Crystal  Symmetry  System  Functional  Remark  Result
HfTa3N6  P21/m  (20-1) surface  r2SCAN meta-GGA  -  surface energy γ 1.37 J m⁻²
Ca2MgMn2As2O2  No. 139  -  r2SCAN meta-GGA  -  net magnetic moment μ 0.00 μB per atom
F-43m BeSe(110) grown on Ia-3 Y2O3(110)  -  -  r2SCAN+rVV10  -  separation work 1.91 J m⁻²; shortest nearest-neighbour distance across the interface 1.53 angstrom; interface dipole 3.00 eV
P63mc ZnO(11-20) deposited on F-43m BeSe(110)  -  -  r2SCAN+rVV10 with HSE06 band edges  -  valence band offset of ZnO with respect to BeSe -1.67 eV; conduction band offset of ZnO with respect to BeSe -2.49 eV
Pm-3m YB6(110) grown on Pm-3m KMgF3(110), fit 2  -  -  r2SCAN+rVV10  -  shortest nearest-neighbour distance across the interface 2.18 angstrom; interface dipole 0.0258 eV
P63/mmc MoS2(0001) grown on R-3m Bi2Se3(0001)  -  -  r2SCAN+rVV10  -  separation work 0.270 J m⁻²; shortest nearest-neighbour distance across the interface 3.36 angstrom; interface dipole 0.0138 eV
R-3m Ti8C5(0001) grown on P21/c La2Si2O7(001)  -  -  r2SCAN+rVV10  this method failed a lab check: work of separation  separation work 2.33 J m⁻²
Pm-3m BaSnO3(110) grown on F-43m BeSe(110)  -  -  r2SCAN+rVV10  -  separation work 1.52 J m⁻²; shortest nearest-neighbour distance across the interface 1.52 angstrom; interface dipole -1.21 eV
Ga2Ti2O7  No. 10  -  r2SCAN meta-GGA  -  computed direct gap Eg^dir 2.69 eV
HfTi3Fe4Sb4  No. 6  -  r2SCAN meta-GGA  -  density ρ 8.23 g/cm^3; E_hull (compound itself excluded from the hull) 120 meV atom⁻¹; cohesive energy 4.37 eV/atom; density of states at the Fermi level 0.35 per eV per atom
P4/nmm PbClF(001) on P4/nmm ThOTe(001)  -  -  r2SCAN+rVV10 with HSE06 band edges  -  valence band offset of PbClF with respect to ThOTe -2.51 eV; conduction band offset of PbClF with respect to ThOTe 1.24 eV
Pm-3m YbHg(111) grown on F-43m AlSb(111)B, fit 2  -  -  r2SCAN+rVV10  -  shortest nearest-neighbour distance across the interface 2.77 angstrom; interface dipole -1.41 eV